| crystal | symmetry | case | functional | remark | formation energy of a close antisite pair [eV] |
|---|---|---|---|---|---|
| orthorhombic CuGeO3 | Pmma, orthorhombic | Cu–Ge exchange defect, charge: 0 | r2SCAN+rVV10 | - | 2.17 |
| beta-SiB3 | - | B–Si exchange defect, charge: 0 | r2SCAN meta-GGA | - | 0.91 |
| ZrCuSn | Pnma, orthorhombic | Cu–Sn exchange defect, charge: 0 | r2SCAN meta-GGA | - | 1.65 |
| LaV3O9 | P21/m | La and V on each other's sites, charge: 0 | r2SCAN meta-GGA | ends as another defect, in which an exchanged atom lies far from the site that it was given | 3.30 |
| Sc2Cr4Si5 | Ibam, orthorhombic | Cr–Sc exchange defect, charge: 0 | r2SCAN meta-GGA | - | 1.54 |
| Y2Rh4GaSi3 | P-4m2 | Ga and Si on each other's sites, charge: 0 | r2SCAN meta-GGA | - | -0.14 |
| Ca3Al2Ge2 | Immm, orthorhombic | Al–Ge exchange defect, charge: 0 | r2SCAN meta-GGA | - | 0.71 |
| Zr2CS MAX phase | - | C–S exchange defect, charge: 0 | r2SCAN meta-GGA | - | 3.54 |
| LaY3O6 | C2, monoclinic | La–Y exchange defect, charge: 0 | r2SCAN meta-GGA | - | -0.10 |
| RuN2 | Pnnm | N and Ru on each other's sites, charge: 0 | r2SCAN meta-GGA | ends as another defect, in which an exchanged atom lies far from the site that it was given | 3.63 |
| HgCrO4 | Cmcm, orthorhombic | Cr–Hg exchange defect, charge: 0 | r2SCAN meta-GGA | ends as another defect, in which an exchanged atom lies far from the site that it was given | 3.80 |
| Ba3SrNb2O9 | P63/m, hexagonal | Ba–Sr exchange defect, charge: 0 | r2SCAN meta-GGA | - | 0.81 |
| Ba3Sn2P4 | P21/c | Ba and Sn on each other's sites, charge: 0 | r2SCAN+rVV10 | - | 2.54 |
| YGa2 | P6/mmm | Ga and Y on each other's sites, charge: 0 | r2SCAN meta-GGA | - | 4.63 |
| Li4GeO4 | Cmcm | Ge and Li on each other's sites, charge: 0 | r2SCAN meta-GGA | ends as another defect, in which an exchanged atom lies far from the site that it was given | 4.02 |
| Y2Co(SO4)2(TeO3)2 | P-1, triclinic | Co–Y exchange defect, charge: 0 | r2SCAN+U | - | 2.10 |